Within rVV10, As2SSe2 (space group R-3m) (remark: doubtful: the gap is so narrow that the bands may be inverted) is found to have a harmonic average of the effective mass of holes over crystal directions of 0.200 mₑ.

Ca1 Cd1 Si1 (space group No. 129) (cell parameters taken from CaMgSi) was studied in r²SCAN+D3(BJ), where its density of electronic states g(E) within roughly 0.2 eV on either side of the Fermi level equals 0.178 states/eV per atom.

As measured, KTaO3 (Pm-3m) has a band gap of 3.6 eV (n-type). Within r²SCAN, KTO (KTaO3) (space group No. 148) is found to have a computed E_g of 5.0 eV.

Sr2CuNi2 (space group Immm) was studied in LDA, where its computed E_g equals 0.0 eV.